{"compound": "rhombohedral Ag5Al2", "space_group": "R-3m, No. 166", "method": "DFT (PBEsol)", "incompressibility [GPa]": 112}
{"compound": "orthorhombic ordered BaIn0.5Ga1.5", "space_group": "Fmmm, No. 69", "system": "neutral In-on-Ga antisite defect (site 1 of 2), 24-atom supercell", "method": "DFT (PBEsol)", "electronic DOS in a window of about ±0.4 eV centered on the Fermi energy [states/eV per atom]": 0.654}
{"compound": "hexagonal Pt3Ag", "space_group": "P-6m2, No. 187", "system": "Cu substituting for Ag, 1 out of 9", "method": "DFT (PBEsol)", "ΔE_sub [eV]": -0.11}
{"compound": "hexagonal NbMo3C2N2", "space_group": "P-6m2, No. 187", "system": "neutral C-on-N antisite defect, 32-atom simulation cell, with respect to the elemental phases", "method": "HSE06 hybrid DFT", "remark": "doubtful: it includes the strain energy of another functional's geometry", "E_form [eV]": 1.35}
{"compound": "orthorhombic ZrPdSi", "space_group": "Pnma, No. 62", "system": "Cd substituting for Pd, 1 out of 8", "method": "WC", "theoretical HOMO-LUMO energy gap ΔEHL [eV]": 0.000}
{"compound": "NbSn", "space_group": "Cmcm", "system": "(001) surface, 11.1 Å film", "method": "r2SCAN+D3(BJ)", "electronic DOS in a window of about ±0.2 eV centered on the Fermi energy [states/eV per atom]": 0.510}
{"compound": "monoclinic InVO4", "space_group": "C2/m", "system": "Pb substituting for In (site 1 of 2), 1 in 4", "method": "RS-DDH", "theoretical largest spacing between adjacent energy levels near the Fermi level [eV]": 1.898, "theoretical HOMO-LUMO energy gap ΔEHL [eV]": 1.813, "net spin magnetic moment per cell [Bohr magnetons]": 1, "maximum local spin moment [Bohr magnetons]": 0.332}
{"compound": "rhombohedral LaRh2CoGa4", "space_group": "R-3m, No. 166", "system": "(11-20) face, t_film = 8.3 Å", "method": "HSE06 hybrid DFT", "remark": "doubtful: it includes the strain energy of another functional's geometry", "surface energy per unit area [J/m2]": 1.45}